DFT results

At the DFT-PBE level, the (110) facet of Heusler GaMnCo2 in Fm-3m (8.1 Å film) shows a surface energy of 2.09 J/m².